Simulation summary

When F substituting for O (site 5 of 12) in RbHSeO4 (space group P1) (8.33% F) is calculated with PBEsol, the total magnetic moment per cell is 1 Bohr magnetons and the maximum spin magnetic moment on a single atom is 0.217 Bohr magnetons. When a neutral I-on-Pb antisite (8-fold site) in Pb4F7I (space group Cmcm) (24-site supercell) is calculated with r2SCAN+rVV10 (remark: doubtful: the cell's symmetry or starting geometry may have kept it from a lower structure), the total magnetic moment per cell is 3 Bohr magnetons and the maximum spin magnetic moment on a single atom is 1.530 Bohr magnetons. We ran SevenNet-0 (machine-learned potential) on a Ga-on-Zn substitution in BeZn3Te4 (space group P-43m) (1-in-12 replacement) and found that its substitution energy E_sub is 0.14 eV. When Ba4SiGe (space group R-3m) is calculated with r2SCAN, the lattice parameter a is 5.664 Å, the c is 27.71 Å, the ρ_calc is 4.205 g cm⁻³, the mean nearest-neighbour (NN) spacing is 3.462 Å and the minimum interatomic distance is 3.458 Å.